Calculated properties

According to DFT-PBEsol, the MAX-phase Hf2AlC (10-10) surface (d_slab = 8.4 Å) has a WF of 4.0 eV.

At the DFT-HSE06 level, the orthorhombic WAlO4 (010) surface (space group Cmmm) (d_slab = 13.3 Å) (remark: doubtful) shows a WF of 5.3 eV.

According to DFT (LDA), a (100)-oriented film of RbCuF3 (≈12-Å-thick layer) has a WF of 6.4 eV.

At the DFT-HSE06 level, the orthorhombic NbCo (010) surface (space group Pnma) (d_slab = 7.9 Å) shows a WF of 4.6 eV.

According to DFT-PBEsol, the tetragonal MgRu2Sn2 (100) surface (space group P4/mbm) (d_slab = 3.7 Å) has a WF of 4.4 eV.

At the r2SCAN+D3(BJ) level, the tetragonal RuRh2Ga3 (110) surface (space group P4/mmm) (d_slab = 8.5 Å) shows a WF of 4.8 eV.

According to BEEF-vdW, a (010)-oriented film of TiNi5 (~10 Å thick, outermost Ni replaced by Pd) has a WF of 4.9 eV.

At the HSEsol level, a (11-20)-oriented film of NiAuSnSb (approximately 10 Å thick, indexed in the ordered unit cell, with Ge on the outermost Sn sites) shows a WF of 4.8 eV.

At the HISS level, the orthorhombic Au2SnBi (100) surface (space group Pmmn) (d_slab = 8.8 Å) shows a WF of 4.4 eV.

According to DFT-HSE06, the tetragonal SrIn8 (100) surface (space group I4/mmm) (d_slab = 14.7 Å) has a WF of 3.8 eV.

According to DFT (LDA), the tetragonal ZrS (100) surface (space group P4/nmm) (d_slab = 12.5 Å) has a WF of 3.2 eV.

At the LDA+SOC level, the orthorhombic NbW (010) surface (space group Cmmm) (d_slab = 4.5 Å) shows a WF of 4.8 eV.